Computed values

silanol-terminated SiO₂ (α-cristobalite, (101) face) with 4.9 single ≡Si–OH sites per nm², C atom (in C2H7NOSb; bonded to 3 H and N; C-N 1.47 Å) of the adsorbed product of the step O-Sb(NMe2)2* + H2O → O-Sb(NMe2)(OH)* + HNMe2 (earlier: Sb(NMe2)3 binds at O-H and loses NMe2 as HNMe2), areal coverage of 0.61 per square nanometer; r2SCAN+rVV10 (remark: the product may have lower forms); minimum bond distance r_min(C–H) 1.09 Å; longest C–H bond length 1.10 Å; height above the topmost non-hydrogen atom of the adsorbate-free surface 3.0 Å
bare NiSi (010) substrate (Pnma axes, b < a, c), C atom (bonded to 3 H and B, and to Si of the surface) of intact adsorbed BMe3, areal coverage of 0.89 per square nanometer; r2SCAN+rVV10 (remark: the thin slab distorts; the surface is metastable, as it has a lower form); minimum bond distance r_min(C–H) 1.09 Å; longest C–H bond length 1.10 Å; C–B bond length 1.75 Å; distance from adsorbate C to the bonded surface Si atom 2.16 Å; height above the topmost non-hydrogen atom of the adsorbate-free surface 2.0 Å
adsorbate-free Cu(111), C atom (bonded to 3 H and N) of intact adsorbed HNEtMe, areal coverage of 1.14 per square nanometer; r2SCAN+rVV10; minimum bond distance r_min(C–H) 1.09 Å; longest C–H bond length 1.10 Å; C–N bond length 1.47 Å; height above the topmost non-hydrogen atom of the adsorbate-free surface 3.0 Å
Si₀.₅Ge₀.₅(100)-p(2×2) (clean, asymmetric-dimer model), C atom (in CH3AlCl; bonded to 3 H and Al) of reacted AlMe2Cl (split into CH3AlCl (on Ge and Si) and CH3 (on Si)), areal coverage of 0.82 per square nanometer; r2SCAN+rVV10 (remark: one random arrangement of the alloy; other products may be lower); minimum bond distance r_min(C–H) 1.09 Å; longest C–H bond length 1.10 Å; C–Al bond length 1.93 Å; height above the topmost non-hydrogen atom of the adsorbate-free surface 1.8 Å
F/AlN(0001) at θ = 0.75 F per surface Al, C atom (in CH3; bonded to 3 H, and to Al of the surface) of reacted GaMe3 (split into C2H6Ga (on Al and F) and CH3 (on Al)), areal coverage of 1.00 per square nanometer; r2SCAN+rVV10 (remark: the slab has an unscreened polarization field; other products may be lower); minimum bond distance r_min(C–H) 1.09 Å; longest C–H bond length 1.10 Å; distance from adsorbate C to the bonded surface Al atom 1.96 Å; height above the topmost non-hydrogen atom of the adsorbate-free surface 0.3 Å
(101̄0) surface of β-Si₃N₄ with NH₂ and NH coverages of 4.5 and 4.5 nm⁻², C atom (bonded to 3 H and Al; C-Al 1.96 Å) of intact adsorbed AlMe2Cl, areal coverage of 0.76 per square nanometer; r2SCAN+rVV10; minimum bond distance r_min(C–H) 1.09 Å; longest C–H bond length 1.10 Å; height above the topmost non-hydrogen atom of the adsorbate-free surface 3.1 Å
bare C54-phase TiSi₂(001), C atom (bonded to 3 H and N; one of 8 alike) of intact adsorbed Ti(NMe2)4, areal coverage of 0.64 per square nanometer; r2SCAN+rVV10 (remark: the thin slab distorts; the surface is metastable, as it has a lower form; partly dissociated, with a bond stretched by over 18%); minimum bond distance r_min(C–H) 1.09 Å; longest C–H bond length 1.10 Å; C–N bond length 1.47 Å; height above the topmost non-hydrogen atom of the adsorbate-free surface 2.8 Å
clean rutile SnO₂(110) surface, C atom (in C3H9Si; bonded to 3 H and Si; C-Si 1.88 Å) of reacted SiMe3Cl (split into C3H9Si (on O) and Cl (on Sn)), areal coverage of 0.78 per square nanometer; r2SCAN+rVV10 (remark: other products may be lower); minimum bond distance r_min(C–H) 1.09 Å; longest C–H bond length 1.10 Å; height above the topmost non-hydrogen atom of the adsorbate-free surface 1.6 Å